First-principles data

TaNbAsP (space group Cm)
functional: PET-OMAD-S (machine-learned potential)
VRH shear modulus G: 92.24 GPa
E_VRH: 235.8 GPa

GaAl2BN4 (space group Pmm2)
functional: rev-vdW-DF2
directionally averaged hole effective mass (harmonic mean): 2.165 m_e

WS3 (space group P4/ncc)
functional: LDA
mean atomic volume: 22.6 Å³ per atom

KScNb2O6 (space group P4/mmm)
functional: SCAN
remark: doubtful: it includes the strain energy of another functional's geometry
E_f: -2.64 eV/atom